Simulation summary

crystal  space group  functional  result
La2CoCu  P4/mmm  DFT (r2SCAN)  average QTAIM charge of La 1.15 e; average QTAIM charge of Co -1.19 e; average QTAIM charge of Cu -1.10 e
EuIrIn₄  Cmcm  DFT (r2SCAN)  average QTAIM charge of Eu 1.30 e; average QTAIM charge of Ir -1.48 e; average QTAIM charge of In 0.05 e
FeRuAl₂  P2/m  DFT (r2SCAN)  average QTAIM charge of Fe -1.01 e; average QTAIM charge of Ru -2.64 e; average QTAIM charge of Al 1.82 e
K2ReI6  P21/c  r2SCAN+rVV10  average QTAIM charge of K 0.84 e; average QTAIM charge of Re 1.03 e; average QTAIM charge of I -0.45 e